crystal, symmetry, theory, result
La₄SnSbTe₂, "P2/m, no. 10", r2SCAN+rVV10, DOS at the Fermi level (SOC included) 0.30 per eV per atom
Hf₃ZrIn₂C₂, "P3m1, no. 156", r2SCAN, DOS at the Fermi level (SOC included) 0.24 per eV per atom
AuInAs₂, "C2/m, no. 12", r2SCAN, DOS at the Fermi level (SOC included) 0.22 per eV per atom
CoNiPt₂, "P4/mmm, no. 123", r2SCAN, DOS at the Fermi level (SOC included) 0.75 per eV per atom; spin-orbit-corrected cohesive energy E_coh 5.01 eV/atom
Nb₁₄FeIr, "P4/mmm, no. 123", r2SCAN, DOS at the Fermi level (SOC included) 0.82 per eV per atom; spin-orbit-corrected cohesive energy E_coh 6.35 eV/atom
PtAu, "R3̄m, no. 166", r2SCAN, DOS at the Fermi level (SOC included) 0.51 per eV per atom
Ba3TaAs4, Pnma, r2SCAN+rVV10, DOS at the Fermi level (SOC included) 0.13 per eV per atom
MgPd₃Sn, "C2/c, no. 15", r2SCAN, DOS at the Fermi level (SOC included) 0.32 per eV per atom
WPd₂Pt, "P4mm, no. 99", r2SCAN, DOS at the Fermi level (SOC included) 0.76 per eV per atom
HfZrBiSb, "P3̄m1, no. 164", r2SCAN+rVV10, DOS at the Fermi level (SOC included) 0.33 per eV per atom
MoRh₄Pt₄, "P1, no. 1", r2SCAN, DOS at the Fermi level (SOC included) 1.03 per eV per atom
MgHf₂Ga₉, "P4/mmm, no. 123", r2SCAN, DOS at the Fermi level (SOC included) 0.39 per eV per atom
Zr₄Ti₂Sn₃C₃, "C2/c, no. 15", r2SCAN, DOS at the Fermi level (SOC included) 0.39 per eV per atom
LiAlSbS₄, "Imma, no. 74", r2SCAN, DOS at the Fermi level (SOC included) 0.24 per eV per atom
HfZrIn₂, "Cmmm, no. 65", r2SCAN, DOS at the Fermi level (SOC included) 0.56 per eV per atom
MoFe₄Pt₅, "P4/mmm, no. 123", r2SCAN, DOS at the Fermi level (SOC included) 0.57 per eV per atom
Zr₂IrPt₃Si₄, "P4̄m2, no. 115", r2SCAN, DOS at the Fermi level (SOC included) 0.16 per eV per atom; spin-orbit-corrected cohesive energy E_coh 6.17 eV/atom
Ta₃Mn₈In, "P3m1, no. 156", r2SCAN, DOS at the Fermi level (SOC included) 0.67 per eV per atom
Ca₁₂Pd₆Bi, "Im3̄, no. 204", r2SCAN, DOS at the Fermi level (SOC included) 0.52 per eV per atom
Hf₂TiCu, "P4/mmm, no. 123", r2SCAN, DOS at the Fermi level (SOC included) 0.66 per eV per atom; spin-orbit-corrected cohesive energy E_coh 5.21 eV/atom
Pd₂AuBi, "P4/mmm, no. 123", r2SCAN, DOS at the Fermi level (SOC included) 0.33 per eV per atom
CaY₂AgAu₂In₃, "Amm2, no. 38", r2SCAN, DOS at the Fermi level (SOC included) 0.43 per eV per atom
PuBr2F4, P-1, r2SCAN+rVV10, DOS at the Fermi level (SOC included) 0.49 per eV per atom
CaLa8Ir4, C2/m, r2SCAN, DOS at the Fermi level (SOC included) 0.80 per eV per atom; spin-orbit-corrected cohesive energy E_coh 5.10 eV/atom
Ag₂AuTe₂, "C2/m, no. 12", r2SCAN+rVV10, DOS at the Fermi level (SOC included) 0.31 per eV per atom
CaAu₂Ga₄, "Pnma, no. 62", r2SCAN, DOS at the Fermi level (SOC included) 0.29 per eV per atom
SrPdAuAl₂, "P4/nmm, no. 129", r2SCAN, DOS at the Fermi level (SOC included) 0.40 per eV per atom
Na₃Au₂Sn₄, "C2/m, no. 12", r2SCAN, DOS at the Fermi level (SOC included) 0.20 per eV per atom
V₃AuC₂, "P6₃/mmc, no. 194", r2SCAN, DOS at the Fermi level (SOC included) 0.80 per eV per atom
Sr₃Au₂P₄, "C2/m, no. 12", r2SCAN, DOS at the Fermi level (SOC included) 0.34 per eV per atom
La₂Pd₃Sn₂, "C2/m, no. 12", r2SCAN, DOS at the Fermi level (SOC included) 0.39 per eV per atom
BiMnSe3, P21/m, r2SCAN+rVV10, DOS at the Fermi level (SOC included) 0.32 per eV per atom